First-principles data

compound  symmetry  case  functional  remark  hole effective mass (harmonic mean over directions) [m₀]
VSiO4  I4_1md, No. 109  -  r2SCAN meta-GGA  doubtful  5.929
VTaAl2O8  Cm, No. 8  -  DFT (PBE)  -  3.275
K3Sb2Cl9  P321, No. 150  -1.5% biaxial strain in the (0001) plane  optB88-vdW  -  0.907
Ag5PS4Cl2  Amm2  -0.8% biaxial strain in the (010) plane  GLLB-SC  doubtful  1.351